First-principles data

Compound; Space group; System; Functional; Remark; Result
NiAg2Al5; R3m; (11-20)-oriented surface, 7.1 Å thin film; HSE06; doubtful: the cells may differ in a second way, such as a distortion that only some of them made, so their differences needn't come from the stated change; electronic DOS in a window of about ±0.2 eV centered on the Fermi energy 0.401 states/eV per atom
BaSr2RhO5; Immm; (010) surface, 5.9 Å film; r²SCAN; -; "electronic DOS in a window of about ±0.2 eV centered on the Fermi energy 0.315 states/eV per atom; spin polarization around the Fermi energy -96.02 %; maximum atom-resolved spin moment 0.464 Bohr magnetons"